Computed values

reaction Rh(C2H4)2(Cp)* → Rh(cyclo[CCHCHCHCH])(C2H4)2* + H* on Rh(111) precovered with 1.3 (Cp) per nm², surface cell area 1.57 nm² by harmonic transition-state theory on optB88-vdW//rev-vdW-DF2 (remark: the same calculation in rev-vdW-DF2 missed its lab check on clean surfaces' barriers; may be too fast, as any rise to the separated fragments isn't counted) -> log10 of the forward rate constant in s⁻¹ (200 °C) 8.8, log10 of the forward rate constant in s⁻¹ (300 °C) 9.6, log10 of the forward rate constant in s⁻¹ (400 °C) 10.1
amorphous SiO2 (4.1 OH/nm²), etch step (*O)3Si(OH) + HF(g) → (*O)2SiF(OH) + *OH (HF breaking the Si-O back bond, with a neighbouring group of the surface as the proton's relay), 1.45 nm² cell, Si site starting with 1.59, 1.61, 1.64 and 1.65 Å bonds to O by RPBE//r2SCAN+rVV10 (remark: not checked against measurements; one patch of a glass that a learned potential made; one site of one small amorphous model; the surface is metastable, as it has a lower form) -> adsorption energy before reaction (negative if bound) -0.46 eV, reaction energy (from the separated reactants to the product) -1.31 eV, reaction energy (from the separated reactants to the product, at the best site found) -1.25 eV
pyridine adsorbed on the clean Ti(0001) surface, molecular adsorption, coverage 0.84 nm⁻² by r2SCAN+rVV10 (remark: the slab's magnetism is unchecked; the slab's magnetism is probably much exaggerated) -> shortest bond from adsorbate C to surface Ti 2.26 Å, shortest bond from adsorbate N to surface Ti 2.09 Å, largest change in C-C bond length on adsorption 0.138 Å, largest change in C-N bond length on adsorption 0.134 Å, largest change in C-H bond length on adsorption 0.016 Å
the gas-phase dissociative electron attachment e⁻ + Si(OH)3(OEt) → Si(OH)2(OEt)⁻ + OH by r2SCAN-D4//ωB97X-D3(BJ) (remark: not checked against measurements) -> thermochemical threshold energy at 0 K 4.45 eV
Si_Ti point defect 1.3 Å beneath the Al-terminated (110) surface of γ-TiAl, indices in the basis of the four-atom cell's lattice vectors by r2SCAN+rVV10 on rescaled rev-vdW-DF2 geometries (remark: the same calculation in rev-vdW-DF2 missed its lab check on pure metals; the slab may have a lower magnetic state) -> substitution energy (Si taken from solid Si, Ti returned to solid Ti) -0.09 eV, segregation energy (from the like site 4.2 Å deep, negative if this site is favored) -0.19 eV
O vacancy near the interface between amorphous Al2O3 and bixbyite In2O3(001), Al2O3 on top, 4.7 Å into the bixbyite In2O3 from interface 1, at a site bonded to 4 In by TASK (remark: one site in one model; the same calculation in HSE06 missed its lab check) -> transition level above valence band of bixbyite In2O3 (+2/+1) 2.10 eV, transition level above valence band of bixbyite In2O3 (+1/0) 2.22 eV
*AlH(CH3)2 → *Al(CH3)2 + *H on the Al/Co-terminated CoAl(110) facet by r2SCAN+rVV10//rev-vdW-DF2 (remark: the same calculation in rev-vdW-DF2 missed its lab check; it probably has a faster way to split; the slab's lower magnetic state isn't used) -> activation barrier from the adsorbed reactant 0.04 eV, energy of the transition state relative to the gas-phase reactant -2.82 eV
isolated neutral Mn–Mn atom pair, pair energy minus the sum of the isolated-atom energies, lowest state found by scalar-relativistic CCSD(T) (remark: not checked against measurements) -> interaction energy (0.6 Å apart) 538.5 eV, interaction energy (0.7 Å apart) 286.8 eV, interaction energy (0.8 Å apart) 162.3 eV, interaction energy (0.9 Å apart) 94.41 eV, interaction energy (1 Å apart) 54.86 eV, interaction energy (1.1 Å apart) 31.60 eV
amorphous oxide with a metal composition of In:Ga:Zn = 1:1:2, O atom (neighbours Zn at 1.95 Å (which has 4 O), Zn at 2.04 Å (4 O), In at 2.05 Å (5 O), In at 2.14 Å (6 O)), quenched sample no. 1, free of defects, convolved with a 1 eV broadening function, energies calibrated on the observed peak of ZnO by LAK with a full core hole on r2SCAN geometries (remark: not checked against measurements; a learned potential made the glass) -> peak cross-section of the O K-edge absorption (1st of 3 peaks) 0.96 Mb, peak cross-section of the O K-edge absorption (2nd of 3 peaks) 0.81 Mb, peak cross-section of the O K-edge absorption (3rd of 3 peaks) 0.39 Mb
(001)-stacked superlattice of MgO and CaO, both in the sodium chloride structure, cation planes per layer: 1 and 1 alternating, stress: 0, space group: P4/mmm, axes: pseudocubic, a ≤ b by DFT (PBEsol) (remark: the same calculation in r2SCAN+rVV10 missed its lab check) -> soft-mode frequency along a 138 cm-1, soft-mode frequency along b 138 cm-1, soft-mode frequency along c 123 cm-1, soft-mode share of the ionic permittivity along a 0.92, soft-mode share of the ionic permittivity along b 0.92, soft-mode share of the ionic permittivity along c 0.95
the reaction CH3CHCH2* → CH3CHCH* + H* on Si-terminated tetragonal WSi2(112) by harmonic transition-state theory on rev-vdW-DF2 (remark: this method missed its lab check on barriers) -> log10 of the forward rate constant in s⁻¹ (200 °C) 2.6, log10 of the forward rate constant in s⁻¹ (300 °C) 4.4, log10 of the forward rate constant in s⁻¹ (400 °C) 5.7, log10 of the backward rate constant in s⁻¹ (300 °C, per site at unit coverages) 2.4, log10 of the reaction probability per collision from the gas (300 °C) -2.4
interstitial H near the interface of Hf0.5Zr0.5O2/SiO2 on Si(001), 1.5 Å into the amorphous Hf0.5Zr0.5O2 from interface 3, the second interface of SiO2 with Hf0.5Zr0.5O2, bonded to 1 O at charge +1, bonded to 1 Hf at charge -1 by r2SCAN meta-GGA (remark: one site in one model; shallow levels aren't counted) -> stable charge with the Fermi level at the VBM of Si 1 e, stable charge with the Fermi level at the CBM of Si -1 e